Calculated properties

Calculations on Ag₄Bi₄Se₇S [R3m] with r2SCAN+D4 yield a mixing enthalpy with respect to R3̄m AgBiSe₂ and R3̄m AgBiS₂ of 2.408 meV per atom.